Simulation summary

crystal  case  functional  remark  Rh 3d XPS chemical shift vs. interstitial Rh (q = -1) [eV]
4H-silicon carbide  Rh on the Si site, 4H polytype, charge +1, on the Si site with 4 C at 1.89 to 1.90 Å, atom: Rh with 4 C at 1.97 to 2.00 Å, part of the defect  HSE06 ΔSCF on r2SCAN geometries  such values missed their lab check, which had only other elements  3.17